Calculated properties

Compound  Space group  System  Functional  Remark  Result
Si-I  -  Au–Li defect pair (Au$_\text{Si}$–Li$_\text{i}$), total magnetization (μB): 2 for q = 0, 1 for q = -1  HSE  the spin is unsure; the carrier changes its orbital on the way; such barriers missed their lab check, and real ones can be far lower  Marcus electron-capture barrier, q = 0 0.21 eV; Marcus barrier for hole capture in charge state -1 0.91 eV
4H-SiC  No. 186  vacancy–H defect pair (v$_\text{C}$–H$_\text{i}$), k-type C site, M = 1 μB (q = +2), M = 0 μB (q = +1), metastable structure at q = +2  r²SCAN  one charge is never the lowest (negative U); such barriers missed their lab check, and real ones can be far lower  Marcus electron-capture barrier, q = +2 0.75 eV; height of the crossing point above the initial-state minimum in the configuration coordinate diagram, hole capture at q = +1 0.06 eV; Marcus barrier for hole capture in charge state +1 0.05 eV
beta-Ga$_{2}$O$_{3}$  No. 12  Ca–vacancy defect pair (Ca$_\text{Ga}$–v$_\text{O}$), O site with 3 Ga neighbours at a mean 1.91 Å and Ga site with 6 O neighbours at a mean 2.00 Å, magnetic moment 1 μ_B at q = +2 and 0 μ_B at q = +1, metastable configuration at q = +2  r²SCAN  one charge would lose its carrier to a band; the host also self-traps holes; from an extrapolated curve; such barriers missed their lab check, and real ones can be far lower  Marcus barrier for hole capture in charge state +1 0.31 eV
monoclinic HfO2  P21/c  vacancy of Hf next to a vacancy of O, on the O site with 3 Hf neighbours at a mean 2.08 Å, net spin 1 μB at charge -1 and 0 μB at charge -2  r²SCAN  one charge is never the lowest (negative U); from an extrapolated curve; such barriers missed their lab check, and real ones can be far lower  Marcus electron-capture barrier, q = -1 1.33 eV